formula & space group & experimental value & method & birefringence δ & refractive index \\
\hline
lithium beryllium phosphate & Pna2₁ & - & r2SCAN, of the electrons alone, at long wavelengths & 0.017 & 1.580 \\
lithium tetrafluoroborate & Cmcm & - & r2SCAN, of the electrons alone & 0.002 & 1.365 \\
TlPt2Se3 & R-3m & - & r2SCAN, of the electrons alone, at long wavelengths & 0.539 & 3.710 \\
LiSc(SO4)2 & P-4 & LiSc(SO4)2 (phase not stated): refractive index = 1.55 (single crystal, at 589 nm, greatest principal value) & r2SCAN, of the electrons alone, at long wavelengths & 0.011 & 1.494 \\
NaNbB₂O₆ & Cc & - & r2SCAN, of the electrons alone, at long wavelengths & 0.116 & 1.798 \\
cesium beryllium phosphate & Pnma & - & r2SCAN, of the electrons alone, at long wavelengths & 0.004 & 1.621 \\
LiY₃SiSe₆S & P2₁ & - & r2SCAN, of the electrons alone, at long wavelengths & 0.049 & 2.732 \\
RbAgAu₂Te₂ & C2/m & - & r2SCAN, of the electrons alone & 0.329 & 2.549 \\
zinc oxide & - & size of the birefringence = 0.016 (zincite, at 589 nm, uniaxial positive), refractive index = 2.008 (298 K) & r2SCAN, of the electrons alone, at long wavelengths & 0.015 & 2.087 \\
thorium oxytelluride & P4/nmm & - & r2SCAN, of the electrons alone, at long wavelengths & 0.249 & 3.124 \\
Ba2(OH)3I & P-62m & - & r2SCAN, of the electrons alone, at long wavelengths & 0.044 & 1.831 \\
Bi₂TeO₄Br₂ & I4/mmm & - & r2SCAN, of the electrons alone, at long wavelengths & 0.352 & 2.580 \\
Hg2P3Cl & C2/c & - & r2SCAN, of the electrons alone, at long wavelengths & 0.214 & 3.164 \\
mercury(II) cyanamide & P2₁/c & - & r2SCAN, of the electrons alone & 0.720 & 2.109 \\
brannerite-type magnesium metavanadate & C2/m & - & r2SCAN, of the electrons alone, at long wavelengths & 0.419 & 2.219 \\
NiGa₂Se₄ & I4/m & - & r2SCAN, of the electrons alone, at long wavelengths & 0.131 & 3.021 \\
CsSbO(OH)₂ & P2₁/m & - & HSE06, of the electrons alone, at long wavelengths & 0.079 & 1.646 \\
Li2TiO3 & C2/m & - & HSE06, of the electrons alone, at long wavelengths & 0.275 & 2.014 \\
Bi₂TeSeS & R3m & - & r2SCAN, of the electrons alone, at long wavelengths & 0.971 & 4.067 \\
K₃Cl₂F₅ & P-3m1 & - & HSE06, of the electrons alone, at long wavelengths & 0.196 & 1.397 \\
CsClF₄ & C2/m & - & HSE06, of the electrons alone, at long wavelengths & 0.218 & 1.491 \\
Ba₂ZrO₃F₂ & I-4m2 & - & r2SCAN, of the electrons alone, at long wavelengths & 0.089 & 1.899 \\
Ag₃TaTe₄ & P-43m & - & r2SCAN, of the electrons alone, at long wavelengths & 0.000 & 2.594 \\
cinnabar-type mercury selenide & P3₂21 & HgSe (F-43m): refractive index = 3.46 (at 589 nm) & r2SCAN, of the electrons alone & 0.389 & 3.080 \\